DFT results

r2SCAN-D4//ωB97X-D3(BJ) run on the gas-phase dissociative ionization e⁻ + InBr3(C2H4) → InBr2(C2H4) + Br⁺ + 2 e⁻ (remark: not checked against measurements) finished: 0 K thermochemical threshold energy = 15.09 eV
RPBE//rev-vdW-DF2 run on cyclo-CH(O)CHCHCHCHCH adsorbed on Rh(111) (remark: the same calculation in rev-vdW-DF2 missed its lab check) finished: formation energy (gas-phase references: H2O, CH4, H2) = 7.92 eV
HSE06 ΔSCF on r2SCAN+rVV10 geometries run on OH-terminated amorphous SiO2 (4.1 OH nm⁻²), O atom (in CH3O3S; bonded to S, and to Si of the surface) of the adsorbed product of the step OH* + MeSO3H → O3SMe* + H2O, surface coverage 0.69 nm⁻² (remark: not checked against measurements; one small patch, and a learned potential made the glass; the surface is metastable, as it has a lower form; the product may have lower forms) finished: O 1s CLS w.r.t. the S-bound O site of gas-phase MsOH = 1.07 eV
r2SCAN molecular dynamics run on clean Mo(110) surface, one impact of a neutral 25 eV F atom, at normal incidence, aiming point 0.1 Å from the highest Mo atom, line of incidence 0.10 Å from surface Mo and 1.47 Å from Mo at a depth of 2.1 Å, substrate at 0 K, depths relative to the highest substrate atom, positive into the substrate (remark: one trajectory, not a mean) finished: kinetic energy (KE) of the substrate atoms at a simulation time of 0.5 fs = 0.00 eV, kinetic energy (KE) of the substrate atoms at a simulation time of 4.3 fs = 0.00 eV, kinetic energy (KE) of the substrate atoms at a simulation time of 7.9 fs = 0.01 eV, kinetic energy (KE) of the substrate atoms at a simulation time of 12.8 fs = 2.43 eV, kinetic energy (KE) of the substrate atoms at a simulation time of 19.7 fs = 13.21 eV, kinetic energy (KE) of the substrate atoms at a simulation time of 24.8 fs = 11.38 eV